Simulation summary

Calculations on Na on Hf's site in monoclinic HfO2 [P21/c] (net spin 3 μB at charge +2 and 2 μB at charge +1) with HISS (remark: the spin is unsure; the same atoms are lower as another defect) yield an offset ΔQ of the potential energy curve minima for charge states +2 and +1 of 3.57 amu^½ Å and a largest atomic displacement between the +2 and +1 charge states of 0.18 Å.